Computed values

A sheet of Pt3SSe5 was studied in LAK, where its calculated band gap equals 1.78 eV. Within revTPSS, PtSi (F4̄3m, no. 216) is found to have a calculated band gap of 0.00 eV. In the lab, PtSi (phase not stated) shows a band gap of 0 eV (metallic, no gap). orthorhombic tridymite (SiO₂) (C222₁, no. 20) (uniaxial [010] strain of -1.5%) was studied in HSE06@PBE, where its calculated band gap equals 7.39 eV. Experimentally, unstrained SiO2 (phase not stated) has a band gap of 9.0 eV (300 K). LiRuN (P6₃mc, no. 186) ((0001) biaxial strain, ε_∥ = +2.4%, ε_⊥ = 0) was studied in LDA, where its calculated band gap equals 0.34 eV. MgBi₂SnO₆ (Cm, no. 8) was studied in HSE06 (remark: doubtful: the step to a band edge, which was taken from another method's bands, may not hold here), where its calculated band gap equals 4.08 eV. ordered SnTe₀.₅Se₀.₅ (Pmc2₁, no. 26) (lattice parameters set to Ge₂TeSe values) was studied in HSE06 (remark: doubtful: a control may not isolate what it is meant to, or may not be quite as described), where its calculated band gap equals 0.00 eV. zinc blende GaP (F4̄3m, no. 216) was studied in GW (G₀W₀@LDA), where its calculated band gap equals 2.27 eV. Experimentally, it has a band gap of 2.26 eV (approximate). ordered Si₂.₅Ge₀.₅N₄ (Pm, no. 6) ((001) biaxial strain, ε_∥ = +4.5%, ε_⊥ = 0) was studied in HSE06@PBE, where its calculated band gap equals 4.40 eV. WMoGe₂Si₂ (Amm2, no. 38) (+2% (001) biaxial strain) was studied in PBE, where its calculated band gap equals 0.00 eV. Within HSE06@PBE, an isolated sheet of In₆Se₅S is found to have a calculated band gap of 2.16 eV. Within GW (G₀W₀@PBE), NaSb₂NbO₆ (P4mm, no. 99) is found to have a calculated band gap of 1.24 eV. Within PBE0@PBE, δ-Ga₂O₃ (under 10 GPa) is found to have a calculated band gap of 4.95 eV. Measurements on Ga2O3 (C2/m) at ambient pressure find a band gap of 4.9 eV (direct). Within GW (G₀W₀@LDA), Al2PAs (P3m1) is found to have a calculated band gap of 2.23 eV. MgHgZn₂O₄ (P3m1, no. 156) ([0001], [11̄00] shear strain component = +6.75%) was studied in r2SCAN, where its calculated band gap equals 0.30 eV. Within optB86b-vdW, Sn3SiC4 (P-43m) (-1.2% biaxial strain in the (001) plane) is found to have a calculated band gap of 1.58 eV. SrFe₂SnO₆ (P4/mmm, no. 123) was studied in HSE06, where its calculated band gap equals 0.00 eV.